Simulation summary

HSE06 ΔSCF on r2SCAN+rVV10 geometries gives a surface Zr atom (bonded to H and 6 O; 1.2 Å below the adsorbate-free surface's top heavy atom) beside intact adsorbed Si2H6 on hydroxylated monoclinic ZrO₂ (1̄11) facet with 4.5 μ-OH groups per nm² (coverage 0.75 per nm²) (remark: its lab check passed, but had no case like this; a bond of the surface opens; less sure for a transition metal in a compound) an EB(Zr 3d5/2) − EB(substrate Zr 3d5/2) of 0.04 eV. r2SCAN ΔSCF on r2SCAN+rVV10 geometries predicts that a Zr atom (in C6H17N3Zr; bonded to 3 N, and to 2 O of the surface) of the adsorbed product of the step O-Zr(NMe2)3* + H → O-Zr(NMe2)2(NMeCH2)* + H2 (earlier: Zr(NMe2)4 binds at O-H and loses NMe2 as HNMe2) on α-cristobalite SiO₂(101) surface with 4.9 single silanol groups per nm² (coverage 0.61 per nm²) (remark: not checked against measurements; the product may have lower forms; less sure for a transition metal in a compound) has a Zr 3d5/2 chemical shift relative to Zr bonded to 4 N in gaseous Zr(N(CH3)2)4 of 0.48 eV, an initial-state part of the Zr 3d5/2 shift (relative to Zr bonded to 4 N in gaseous Zr(NMe2)4) of 1.26 eV and a final-state (screening) part of the Zr 3d5/2 shift (relative to Zr bonded to 4 N in gaseous Zr(NMe2)4) of -0.78 eV.